Within DFT (PBEsol), MgCd2WO6 [R3] is found to have a volume of 11.6 Å³ per atom.